InGaZnO₄ (IGZO) (P2/m), Sn–vacancy complex (Sn_In–V_Zn), Ga and Zn ordered in rows, charge 0, spin 1/2, on the In site with 6 O at a mean 2.19 Å, about C1 symmetry, nucleus: Ga with 5 O at 1.86 to 2.17 Å, 1.89 Å from the atom with the most spin | HSE06 (remark: this charge is never the stable one; the isotropic part lacks core polarization) | principal ⁶⁹Ga hyperfine value (smallest in size): -97.2 MHz | principal ⁶⁹Ga hyperfine value (middle in size): -99.1 MHz | principal ⁶⁹Ga hyperfine value (largest in size): -101 MHz
β-Si3N4(0001) with 6.0 OH and 6.0 NH per nm², bis(2,4-dimethylpentadienyl)ruthenium adsorbed, 1.50 nm² cell | transition-state theory on rev-vdW-DF2//r2SCAN+rVV10 (remark: not checked against measurements; the slab has a lower form) | Arrhenius activation energy of molecular desorption (250 °C): 0.64 eV | log10 of the rate constant of molecular desorption in s⁻¹ (150 °C): 10.1 | log10 of the rate constant of molecular desorption in s⁻¹ (250 °C): 11.6 | log10 of the rate constant of molecular desorption in s⁻¹ (350 °C): 12.5
free-standing (001) slab of polar orthorhombic (Pca21) HfO₂ with 6 cation layers, polar axis c, at +1.5% biaxial strain, with 1 × (OH⁻ added on the positive face and H⁺ added on the negative face) per 27 Å² cell | one-shot HSE06 on r2SCAN+rVV10 orbitals and geometries (remark: not checked against measurements; sensitive to the arrangement of H; the k-mesh can miss a band edge) | ionisation energy (polarization's positive face): 7.45 eV | ionisation energy (polarization's negative face): 7.16 eV | electron affinity (polarization's positive face): 2.29 eV | electron affinity (polarization's negative face): 2.00 eV | calculated band gap (counting any surface states): 5.15 eV
elementary step Ir(CH₂CHCH₂)₂* + O* → Ir(CH₂CHCH₂)* + CH₂CH(CH₂)O* on Ir(211) | rev-vdW-DF2 (remark: this method puts whole depositions too far uphill) | reaction energy (each species adsorbed separately): 0.76 eV